According to DFT-r2SCAN, vacancy-ordered double perovskite cesium hexabromostannate has a V/N of 37 A^3/atom. At the DFT-HSE06 level, tetragonal Y2NiIn (P4/mmm) shows a computed energy band gap of 0.0 eV. According to PET-OMat-S (machine-learned potential), monoclinic PdAu2Sn4 (C2/m) has a V/N of 24 A^3/atom. According to DFT-HSE06, tetragonal Sc5Sb4Te(001) surface (I4/m) (8.7 Å thick layer) has a computed energy band gap of 0.0 eV. According to PET-OMat-S+D3(BJ) (machine-learned potential), a Pb(Al) center in double perovskite strontium aluminum niobate (1/4 substitution) has a substitutional energy of 7.9 eV. At the DFT-PBEsol level, orthorhombic LaNi2SbN (Cmcm) shows a density of states within about 0.2 eV of the Fermi energy of 0.659 states/eV per atom. According to r2SCAN+D3(BJ), a S(Te) center (site 3 of 3) in trigonal HfZr2Se3Te3 (P3m1) (1/12 substitution) has a substitutional energy of -1.3 eV. According to DFT-HSE06, monoclinic CoTi2S4(001) surface (C2/m) (10.2 Å thick layer) has a work function Φ of 5.1 eV. At the DFT-HSE06 level, tetragonal AgZn2AlSe4(100) surface (I-42m) (11.5 Å thick layer) shows a surface energy γ of 0.6 J m⁻². At the DFT-r2SCAN level, monoclinic ordered Sn1.5Si1.5N4 (Pm) shows a V/N of 13 A^3/atom. At the PET-MAD-S 1.6 (machine-learned potential) level, hexagonal Ti3Ir3SiGe2 (P-62m) shows a C44 of 74.08 GPa, an ω_max(Γ) of the simulation cell of 399.7 cm-1, a ν (Hill average) of 0.298, a polycrystalline longitudinal sound velocity of 5.101 km s⁻¹, a transverse elastic wave velocity in the polycrystal of 2.735 km s⁻¹ and a Debye temperature derived from elastic moduli of 370.1 K. According to r2SCAN+D3(BJ), a V(Cu)[0] center in cubic TiRhCuAl (F-43m) (periodic cell with 32 atoms) has a density of states within about 0.4 eV of the Fermi energy of 0.682 states/eV per atom. According to DFT-r2SCAN, an In(Sn) center in rhombohedral NiSnSb (R-3m) (12.5% In-doped) has a unit-cell parameter a of 4.509 angstrom, a unit cell dimension c of 21.16 angstrom, a doped-site bond distance d_avg, averaged over the 4 nearest neighbours of 2.761 angstrom and a relative variation of the volume per atom of -0.524 %. According to DFT-r2SCAN, a V(W)[0] center (4-fold site) in monoclinic YAgW2O8 (C2/m) (periodic cell with 24 atoms) has a net spin magnetic moment per cell of 2 μB and a largest atomic spin magnetic moment of 1.168 μB. At the DFT-PBEsol level, the (11-20) surface of Ta2Mo2CN (P-3m1) (9.3 Å film) shows a work function Φ of 4.0 eV. At the DFT-HSE06 level, monoclinic ordered Mg0.2Hg0.8S0.2Te0.4Se0.4 (Pm) (remark: doubtful: it includes the strain energy of another functional's geometry) shows an alloy formation enthalpy from the R3m parent compounds MgHg4SSe4 and MgHg4STe4 of 8.900 meV atom⁻¹.